DFT results

Within r²SCAN+rVV10 on r²SCAN geometries, an extra Bi atom in fluorosilicate glass (SiOF) with 7% F (q = +2, midgap Fermi level, mean over the most stable site in each supercell) (remark: not checked against measurements; the glass is a bond-switching model) is found to have an incorporation energy with respect to bulk Bi of 4.03 eV and an E_sol vs. isolated Bi atom of 1.48 eV.
Within rev-vdW-DF2//r²SCAN+rVV10, the reaction O-H* + Ru(dmbd)(CO)3 → O-Ru(CO)3(dmbd·H)* (Ru(dmbd)(CO)3 = tricarbonyl(2,3-dimethylbutadiene)ruthenium) on amorphous Al2O3 with 7.2 OH per nm² (1.11 nm² cell) (remark: r2SCAN+rVV10 missed its lab check on barriers; a lower path may exist; one patch of a glass that a learned potential made; the slab has a lower form) is found to have a surface reaction barrier starting from the adsorbed state of 1.26 eV and a ΔETS (vs. separated reactants) of 0.41 eV.
Within CCSD(T)//PBE0-D3(BJ), the gas-phase reaction TiCpCl3 → TiCpCl2 + Cl (remark: not checked against measurements) is found to have an enthalpy of reaction at 298 K of 354.3 kJ/mol.
Within DFT-r2SCAN, an In atom (neighbours O at 2.11, 2.17, 2.23 and 2.30 Å; H at 1.74 Å; nearest metal Zn at 3.05 Å; 1.74 Å from the defect) at an O vacancy holding two H (charge 0; as two H on metals; the missing O was bonded to 3 In; nearest metals In at 2.0 Å, In at 2.3 Å, In at 2.8 Å, Zn at 3.5 Å and Zn at 3.6 Å) in a-In-Zn-O (cation ratio In:Zn = 1:5) (remark: not checked against measurements; a learned potential made the glass; with the core hole its sign may differ) is found to have an initial-state In 1s core-level binding energy shift relative to the In average in the defect-free film of 0.28 eV and a ΔEB(In 1s, initial state) with respect to the same site in the defect-free cell of 0.02 eV.
Within harmonic transition-state theory on RPBE//rev-vdW-DF2, CH3C(C)CH(a) → CH3CC(a) + CH(a) at the Si-terminated TaSi2(10-12) surface is found to have a lg(k_fwd/s⁻¹) at 200 °C of -4.2, a lg(k_fwd/s⁻¹) at 300 °C of -1.2, a lg(k_fwd/s⁻¹) at 400 °C of 0.9 and a 300 °C reverse rate constant per site at unit coverages, log10(k/s⁻¹) of 1.9.
Within rev-vdW-DF2, CH3CH(CH2)OH_ads on molybdenum (110) (remark: this method missed its lab check) is found to have a formation energy relative to CH4(g), H2O(g) and H2(g) of 1.29 eV.
Within DFT (LDA), polar orthorhombic (Pca21) HfO2 with Ce on 6.25% of the cation sites ((111) film at -3% biaxial strain, one quasi-random Hf30Ce2O64 cell, single domain, axis 1 the long one and 3 along the polarization as counted from fluorite) (remark: not checked against measurements) is found to have a C11 of 467 GPa, a C22 of 431 GPa, a C33 of 396 GPa, a C23 of 157 GPa, a C13 of 168 GPa and a C12 of 209 GPa.
Within transition-state theory on r²SCAN+rVV10, SiH3(NSi2H6) adsorbed on amorphous Si3N4 with 4.3 NH2 and 4.3 NH per nm² (1.16 nm² cell, gas at 10 Pa) (remark: not checked against measurements; one patch of a glass that a learned potential made; the slab has a lower form) is found to have a common logarithm of the fraction of sites occupied by the intact molecule at equilibrium at 250 °C, disregarding reactions of -7.5.
Within DFT-PBEsol, the band of the rock of SiH2 bonded to two Si (the higher in wavenumber of 2 such; one mode per cell) at the reacting site before the step H* + H* → H2(g) (with both atoms from the first of two neighbouring top atoms that aren't dimerised (SiH-H and SiH-H); each site atom also has an outer H) on H-capped (001) face of silicon with 2×1 periodicity (lateral cell size 2.4 nm²) (remark: less sure, as it couples to atoms that were held) is found to have a wave number (harmonic) of 391 cm-1.
Within r²SCAN+rVV10, an N DB with two Si back bonds and one Ga back bond near the Si3N4/GaN interfaces on the polar faces (1.1 Å into the amorphous Si3N4 from interface 1, the Ga face, (0001), of GaN against Si3N4, total charge 0, reaction: N• + H2 → N-H + H) (remark: one path at one site in one model; the released atom ends up bonded, not free; not checked against measurements) is found to have a forward activation energy of 0.19 eV.
Within DFT-PBEsol, titanium-doped ZrO2 in the polar Pca2_1 phase, Ti on 6.25% of cation sites (coherent with the (111) plane of the polar phase at +1% biaxial strain, in its own most stable orientation, one SQS supercell (Zr30Ti2O64)) (remark: not checked against measurements) is found to have an energy relative to the polar orthorhombic Pca2_1 film of 0.0 meV per formula unit.
Within r²SCAN+rVV10//rev-vdW-DF2, the OH adlayer on the N-terminated ε-TaN(10-11) surface (simulation cell of 1.12 nm² in the surface plane) (remark: not checked against measurements) is found to have a ΔEf per adsorbate at 0.9 nm^-2 vs. H2O(g) and H2(g), mean of -2.33 eV, a ΔEf per adsorbate at 3.6 nm^-2 vs. H2O(g) and H2(g), mean of -2.33 eV, a ΔEf per adsorbate at 5.4 nm^-2 vs. H2O(g) and H2(g), mean of -2.11 eV, a ΔEf per adsorbate at 7.1 nm^-2 vs. H2O(g) and H2(g), mean of -2.01 eV, a ΔEf per adsorbate at 8.9 nm^-2 vs. H2O(g) and H2(g), mean of -1.92 eV and a ΔEf per adsorbate at 10.7 nm^-2 vs. H2O(g) and H2(g), mean of -1.75 eV.
Within LAK on r²SCAN geometries, an O atom (bonded to 2 Ga and 1 Zn; 3.09 Å from the defect) at an O vacancy holding one H (charge +1; as H on metal; the missing O was bonded to 1 In and 2 Ga; nearest metals Ga at 1.7 Å, In at 2.2 Å, Ga at 2.5 Å, Zn at 3.0 Å and Ga at 3.5 Å) in InGaZnO4 (amorphous, low density, 5.53 g/cm³) (remark: such values missed their lab check; a learned potential made the glass) is found to have a ¹⁷O C_Q of 4.77 MHz.
the gas-phase dissociative ionization e⁻ + tBuI → tBu⁺ + I + 2 e⁻ (parent molecule: tert-butyl iodide) was studied in B2GP-PLYP-D3(BJ)//ωB97X-D3(BJ) (remark: this method's mean absolute error is over its lab check's limit), where its reaction threshold energy from thermochemistry at 0 K equals 8.97 eV.
Within rev-vdW-DF2//r²SCAN+rVV10, the reaction OH(surface) + HF(g) → F(surface) + H2O(g) on AlN(10-10), with one OH on each top Al and one H on each top N, after replacing 1.1 OH per nm² by F (lateral cell area of 0.93 nm²) (remark: not checked against measurements; the starting surface has a lower form) is found to have an integral reaction energy at this coverage, averaged from zero coverage of -0.41 eV.
Within r²SCAN+rVV10//rev-vdW-DF2, the Langmuir–Hinshelwood step Zn(C2H5)(a) + H(a) → Zn(a) + C2H6(a) on the (111) face of Ir (remark: this method puts whole depositions too far uphill) is found to have a reaction energy with each species adsorbed separately of 0.03 eV.
Within DFT-HSE06, scandium at the cerium position in ceria (CeO2) is found to have a nearest-neighbor Sc-O distance (charge state +2) of 2.05 angstrom, a Sc dopant offset from the lattice site at q = +2 of 0.42 angstrom, a nearest-neighbor Sc-O distance (charge state +1) of 2.08 angstrom, a Sc dopant offset from the lattice site at q = +1 of 0.39 angstrom, a nearest-neighbor Sc-O distance (charge state -1) of 2.30 angstrom and a Sc dopant offset from the lattice site at q = -1 of 0.02 angstrom.
Si(CH3)(OC(CF3)(CHC(CF3)(O)))/Cu(111) was studied in rev-vdW-DF2, where its longest C-C bond length in the adsorbate equals 1.53 angstrom and its longest C-F bond length in the adsorbate equals 1.37 angstrom.
thermal ALD of Ru on Ru(0001) from RuO4, then CH3CH2I, then H2 (doses: 10 Pa for 2 s then 100 Pa for 10 s then 100 Pa for 10 s, with 5 s purges) was studied in a mean-field microkinetic model on RPBE//rev-vdW-DF2 (worse than guessing on published processes) (remark: this model missed its lab check; no growth of Ru; that may be false, as this functional puts deposition too far uphill), where its net GPC (Ru, 100 °C) equals 0.00 atoms/nm² and its net GPC (Ru, 400 °C) equals 0.11 atoms/nm².
Ga (single atom) / free-standing pristine 1L 1H-TaS2 was studied in rev-vdW-DF2 (remark: the same calculation in r2SCAN+rVV10 missed its lab check), where its Eb at the lowest-energy site, relative to the free atom (positive = bound) equals 3.24 eV, its transition-state energy for penetration relative to the free atom equals 1.44 eV, its lowest-energy-site energy with respect to bulk gallium equals -0.57 eV and its E_f of the penetration transition state (μ_Ga = bulk Ga) equals 4.10 eV.
Within LAK on r²SCAN geometries, a Ga atom (bonded to 4 O at 1.83 to 1.92 Å) in a-In–Ga–Zn–O with cation ratio In:Ga:Zn = 2:1:2 (melt-quench model no. 3, without defects) (remark: such values missed their lab check; a learned potential made the glass; the sign means little, as η is near 1) is found to have a C_Q (e²qQ/h) of ⁷¹Ga of 15.5 MHz.
Within PBEsol + defect scattering theory, a vacancy on the titanium sublattice in titanium silicide Ti5Si3 [#193] (Ti sublattice, 4d sites) (remark: not checked against measurements; only the initial slope, as a whole at.% may add far less) is found to have a direction-averaged residual resistivity per atomic percent in the dilute limit of 97.5 μΩ cm per at.%.
Within transition-state theory on HSE06-D3(BJ)//r²SCAN+rVV10, the reaction Hf(NO3)4 → Hf(NO3)3* + NO3* on amorphous HfO2 with 6.7 OH/nm² (at a gas pressure of 10 Pa, in a 1.19 nm² simulation cell) (remark: r2SCAN+rVV10 missed its lab check on sticking probabilities; a higher saddle may lie on the way; a lower, reacted state exists; one patch of a glass that a learned potential made; the product can fall back, so it assumes a further step that takes 1 s) is found to have a log10 of the net turnover frequency in s⁻¹ at 150 °C, neglecting competing reactions of 3.8, a log10 of the net turnover frequency in s⁻¹ at 250 °C, neglecting competing reactions of 3.4, a log10 of the net turnover frequency in s⁻¹ at 350 °C, neglecting competing reactions of 3.0 and a log10 of the net turnover frequency in s⁻¹ at 450 °C, neglecting competing reactions of 2.4.
the ionization equilibrium [NiF3(H2O)3]⁻ ⇌ H⁺ + [NiF3(OH)(H2O)2]²⁻ in water was studied in ωB97M-V/C-PCM//B3LYP-D4 with no outer waters and a literature proton hydration energy (remark: the same calculation in ωB97M-V/SMD missed its lab check; a species may have a lower form), where its acid dissociation constant (pKa) at 25 °C equals 17.3.
the conversion of singlet octahedral [TiF5(H2O)]⁻ to singlet trigonal bipyramidal [TiF5]⁻ in aqueous solution (atom balance closed with H2O(liq)) was studied in r²SCAN-D4/SMD//B3LYP-D4 with no outer waters (remark: not checked against measurements), where its standard free energy change ΔG° at 25 °C equals 12.2 kJ/mol.
The reaction [C5H4N]* + Ru(PhEt)(Et-chd) → [C5H4N]Ru(PhEt)* + Et-chd (Ru(PhEt)(Et-chd) = (1-ethyl-1,4-cyclohexadiene)(ethylbenzene)ruthenium) at a full inhibitor layer of pyridine (bound by pyridine → C5H4N* + ½ H2; 4.5 per nm²), less one molecule per cell, on TiN (100), bare (at a gas pressure of 10 Pa, in a 1.78 nm² simulation cell) was studied in transition-state theory on rev-vdW-DF2//r²SCAN+rVV10 (remark: not checked against measurements; from a constrained structure, not a true saddle; its electronic state is in doubt; the final products' energy is unknown; with estimated vibrations), where its log10 of the net turnover frequency in s⁻¹ at 150 °C, neglecting competing reactions equals -59.1, its log10 of the net turnover frequency in s⁻¹ at 250 °C, neglecting competing reactions equals -48.0 and its log10 of the net turnover frequency in s⁻¹ at 350 °C, neglecting competing reactions equals -40.5.
Within DFT-PBEsol, substitutional Al at the Ti site in an amorphous HfO2 stack between Ti3AlC(001) electrodes (first atomic layer on the electrode side of interface 1, site bound to 4 Al, 1 C and 1 O, 7.2×10¹³ defects/cm²) (remark: one site in one model) is found to have a QTAIM atomic charge of Al of 1.34 e.
Within rev-vdW-DF2, the splitting of adsorbed SiBrN(CH3)2 into adsorbed SiN(CH3)2 and one bromine adatom on the silicon-terminated (210) face of TiSi (axis lengths b < c < a) (remark: not checked against measurements) is found to have a reaction energy with each species adsorbed separately of -0.03 eV.
Within PBEsol (partly with r²SCAN force constants) + T-matrix and Boltzmann transport, a hydrogen interstitial defect in zinc blende GaAs [#216] (+1 charge state, 1 × 10²⁰ defects per cm³, excluding phonon scattering by free carriers) (remark: the same calculation in r2SCAN missed its lab check on dopants that give free carriers; the defect's scattering is probably a little low; from a small supercell, whose images affect the defect strongly; rough, as an atom is too loosely held to be harmonic) is found to have a κL (300 K, massless defect, IFC perturbation only) of 20.7 W m-1 K-1.
Within scalar-relativistic r²SCAN, a two-atom system of uncharged Li and Cr in free space (lowest electronic state identified) is found to have a highest occupied orbital eigenvalue εH at 2.2 Å of -3.51 eV.
the gas-phase ion-pair formation e⁻ + GeEt3 → GeEt2⁻ + C2H5⁺ + e⁻ was studied in CCSD(T)//ωB97X-D3(BJ) (remark: not checked against measurements), where its reaction threshold energy from thermochemistry at 0 K equals 9.41 eV.
Within ωB97X-D3(BJ), the oxidative addition Co(CO)2(NO)(g) + CH3OH(g) → CoH(CH3O)(CO)2(NO)(g) (remark: spin-contaminated; a species has a lower, rearranged form; the path may end in a higher isomer of the product) is found to have an O–H distance in the product (broken bond) of 3.31 angstrom, a residual O···H Mayer bond order in the product after cleavage of that bond of 0.03, a distance between the newly bonded Co and O atoms in the product of 1.84 angstrom, a Mayer bond order of the product's new cobalt–oxygen bond of 0.83, a distance between the newly bonded Co and H atoms in the product of 1.51 angstrom and a Mayer bond order of the product's new cobalt–hydrogen bond of 0.79.